Computed values

- Zr2NiAu3Al2 (space group P3m1): DFT-HSE06 density of states within about 0.4 eV of the Fermi energy 0.345 states/eV per atom, isotropic shear modulus μ (Hill approximation) 64.91 GPa, isotropic Young's modulus in the Voigt–Reuss–Hill (VRH) scheme 170.3 GPa, elastic stiffness constant C11 237.9 GPa, elastic stiffness constant C12 115.9 GPa, elastic stiffness constant C13 92.64 GPa
- MgAg5Zn2 (space group I4/mcm), neutral Ag-on-Mg antisite, 32-atom cell: r2SCAN+SOC density of states within about 0.4 eV of the Fermi energy 0.262 states/eV per atom
- In3Pd2Ca3Ge (space group P31m, no. 157), neutral In-site vacancy, 27-atom simulation cell: DFT (LDA) density of states within about 0.4 eV of the Fermi energy 0.444 states/eV per atom
- PtRhSr2N (space group P4/mmm, no. 123), O-for-N substitution, x_O = 25%: DFT-HSE06 density of states within about 0.4 eV of the Fermi energy 0.239 states/eV per atom
- Al5InSc6 (space group Immm, no. 71), neutral In-on-Al antisite (site 1 of 3), 24-atom simulation cell: mBEEF density of states within about 0.4 eV of the Fermi energy 0.500 states/eV per atom
- WRb2ClBr5 (space group I4mm, no. 107): WC (remark: doubtful: a missing or small moment may come from starting with too little spin, or none) density of states within about 0.4 eV of the Fermi energy 0.811 states/eV per atom
- Co3Fe13 (space group P4/mmm, no. 123): DFT-PBEsol density of states within about 0.4 eV of the Fermi energy 0.800 states/eV per atom, degree of spin polarisation around E_F 16.21 %, maximum atom-resolved spin moment 2.496 μB
- Ru5NiAl6 (space group P4/mmm), Mo substituting for Ru (site 2 of 3), 1 in 20: DFT-HSE06 density of states within about 0.4 eV of the Fermi energy 0.387 states/eV per atom
- Nb2ZrHfN4 (space group P-1, no. 2), S-for-N substitution (next to 1 Hf, 3 Nb and 2 Zr), substitution level 1/16: HSE03 density of states within about 0.4 eV of the Fermi energy 0.202 states/eV per atom
- NiTiSi4 (space group C2/m, no. 12): DFT (LDA) density of states within about 0.4 eV of the Fermi energy 0.356 states/eV per atom
- AlCu4Ti3 (space group Pmm2, no. 25): OFR2 density of states within about 0.4 eV of the Fermi energy 0.668 states/eV per atom
- NbZn3 (space group P-6m2): DFT-PBEsol density of states within about 0.4 eV of the Fermi energy 0.560 states/eV per atom